DFT results

BLYP run on MgPd₂Ag₆ [C2/m], (001) slab, thickness t = 12.0 Å (remark: doubtful: it includes the strain energy of another functional's geometry) finished: γ_surf = 0.6 J/m2
PET-OMat-S (machine-learned potential) run on Ni₂Cu [C2/c], (010) slab, thickness t = 8.6 Å finished: γ_surf = 1.9 J/m2